First-principles data

harmonic transition-state theory on rev-vdW-DF2 predicts that the elementary step SiH3N(CH3)2* → SiH2N(CH3)2* + H* on the Si termination of tetragonal MoSi2(112) at 12.1 nm⁻² O precoverage (1.24 nm² cell) (remark: this method missed its lab check on clean surfaces' barriers; the layer has a lower arrangement that the search missed; the surface itself rearranges; may include a further rebuilding of the surface; any barrier to entering the layer is left out; may be too fast, as any rise to the separated fragments isn't counted) has a log10 of the reactive sticking probability at 300 °C, assuming no blocking by the layer of -5.1.

harmonic transition-state theory on RPBE//rev-vdW-DF2 predicts that the reaction Mo(N(CH3)2)4* → Mo(CH3NCH2)(N(CH3)2)3* + H* on Mo(110) precovered with 3.4 C2H5 per nm² (1.75 nm² cell) (remark: may be too fast, as any rise to the separated fragments isn't counted) has a log10 of the reactive sticking probability at 300 °C, assuming no blocking by the layer of -26.8.

harmonic transition-state theory on rev-vdW-DF2 predicts that the reaction Ru(cymene)(chd)* → Ru(cyclo[CH2CHCHCHCHCH])(cymene)* + H* on Ru(0001) precovered with 0.6 cymene per nm² (1.59 nm² cell, chd: 1,3-cyclohexadiene, cymene: p-cymene) (remark: this method missed its lab check on clean surfaces' barriers; any barrier to entering the layer is left out; may be too fast, as any rise to the separated fragments isn't counted) has a log10 of the reactive sticking probability at 300 °C, assuming no blocking by the layer of 0.0.

harmonic transition-state theory on RPBE//rev-vdW-DF2 gives the reaction Cu(dmap)2* → Cu(CH3N(CH3)CH2C(CH3)O)(dmap)* + H* on Al-terminated θ-CuAl2(001) precovered with 21.9 Cu per nm² (1.83 nm² cell, dmap: 1-dimethylamino-2-propoxide) (remark: the layer has a lower arrangement that the search missed; the barrier may be far too high, as the path may not begin at the reactant's lowest pose; the surface itself rearranges; the layer rearranges into a lower form than its reference; the layer is metastable; may be too fast, as any rise to the separated fragments isn't counted) a log10 γ at 300 °C, γ = reaction probability per gas-surface collision of -0.1.

harmonic transition-state theory on optB88-vdW//rev-vdW-DF2 gives *RhCl(PF3)2 → *Rh(PF3)2 + *Cl on NH*-precovered Rh(111), 3.8 NH* nm⁻² (1.57 nm² cell) (remark: the same calculation in rev-vdW-DF2 missed its lab check on clean surfaces' barriers; may be too fast, as any rise to the separated fragments isn't counted) a log10 of the reactive sticking probability at 300 °C, assuming no blocking by the layer of 0.0.

harmonic transition-state theory on r2SCAN+rVV10//rev-vdW-DF2 predicts that the reaction AlH2Cl* → AlH2* + Cl* on Ir(111) (remark: the same calculation in rev-vdW-DF2 missed its lab check on barriers; the barrier may be far too high, as the path may not begin at the reactant's lowest pose) has a log10 γ at 300 °C, γ = reaction probability per gas-surface collision of 0.0.